Compound, Symmetry, experiment, Method, Result
Ti3La4O12, R-3, -, r2SCAN, density 6.32 g/cm³; energy above competing phases 10 meV/atom; cohesive energy 7.00 eV/atom
hexagonal zinc telluride, P6_3mc, "ZnTe (F-43m): cohesive energy = 2.4 eV per atom; ZnTe (cubic, F-43m): density = 5.72 g/cm³ (298 K)", r2SCAN+rVV10, density 5.68 g/cm³; energy above competing phases 6 meV/atom; cohesive energy 2.60 eV/atom
GaCd3AgS5, P1, -, r2SCAN+rVV10, density 4.77 g/cm³; energy above competing phases 7 meV/atom; cohesive energy 3.27 eV/atom
Ca16Zr15GeO48, P-1, -, r2SCAN0, density 4.71 g/cm³; energy above competing phases 12 meV/atom